{"formula": "unsupported 6-cation-layer ZrO2 (001) slab cleaved from the monoclinic P21/c phase", "case": "2 × 1 lateral supercell, no passivation, La_Zr ×2 and V_O ×1 per 54 Å² cell, dopants in the outermost cation plane", "xc": "one-shot HSE06 on r2SCAN+rVV10 orbitals and geometries", "remark": "not checked against measurements; includes a lasting rearrangement of the host", "solution energy (hexagonal La2O3 consumed, monoclinic ZrO2 formed) [eV per La]": -0.652}